DFT results

Q: What does r2SCAN give for an In atom (bonded to 5 O; 3.41 Å from the defect) at interstitial H (charge -1; as H on metal; nearest metals Ga at 1.6 Å, In at 2.6 Å, Zn at 2.7 Å, In at 3.4 Å and Ga at 3.6 Å) in a-InGaZnO4 at a low density of 4.75 g/cm³ (remark: such values missed their lab check, which had only other elements; a learned potential made the glass; usually not the lowest form at this charge)?
A: The indium-115 quadrupolar coupling C_Q is 281 MHz and the quadrupolar asymmetry parameter ηQ is 0.17.